First-principles data

Q: What does DFT-LDA give for cubic BaTiO3 (space group Pm-3m) (+2% uniaxial strain along [001], other dimensions held)?
A: The average nearest-neighbor distance is 2.148 Å, the min. Ba–1NN distance is 2.794 Å and the maximum first-shell Ba–neighbour separation r_max is 2.823 Å.

Task: estimate the GGA-PBEsol result for Hg2AsI (space group R3m, no. 160) (under biaxial strain of +1.6% in the (0001) plane, other dimensions fixed).
Answer: average nearest-neighbor distance 2.692 Å, min. As–1NN distance 2.533 Å and maximum first-shell As–neighbour separation r_max 2.642 Å

Q: What does GGA-PBEsol give for Nb4Co7Ge6 (space group Im-3m, no. 229) (at the lattice parameters of Zr4Co7Ge6)?
A: The average nearest-neighbor distance is 2.505 Å and the average distance from the Nb site to its 12 nearest neighbors is 2.776 Å.

Task: estimate the GGA-PBE result for HfTi2VN4 (space group P2/m, no. 10) (at the lattice parameters of HfTi2NbN4).
Answer: average nearest-neighbor distance 2.169 Å and average distance from the V site to its 6 nearest neighbors 2.195 Å

Q: What does GGA-PBEsol give for Mg6LuSc (space group P-6m2, no. 187) (applied [11-20]–[0001] shear of +5.4%)?
A: The average nearest-neighbor distance is 3.075 Å, the min. Mg–1NN distance is 3.059 Å and the maximum first-shell Mg–neighbour separation r_max is 3.262 Å.

Task: estimate the GGA-PBEsol result for Al5PAs4 (space group Cm, no. 8) (at the lattice parameters of Ga5PAs4).
Answer: average nearest-neighbor distance 2.420 Å and average distance from the Al site to its 4 nearest neighbors 2.432 Å

Q: What does GGA-PBE give for a nanosheet of Zr2Sn2Te3Se5?
A: The average nearest-neighbor distance is 2.744 Å, the thickness d from the bottommost to the topmost atom is 3.803 Å, the cell length a is 7.674 Å, the length of lattice vector b is 13.95 Å and the average distance from the Sn site to its 6 nearest neighbors is 2.845 Å.

Q: What does GGA-PBE give for TaMo2 (space group Fmmm, no. 69) (under biaxial strain of +1.5% in the (001) plane, other dimensions fixed)?
A: The average nearest-neighbor distance is 2.741 Å, the min. Mo–1NN distance is 2.710 Å and the maximum first-shell Mo–neighbour separation r_max is 3.263 Å.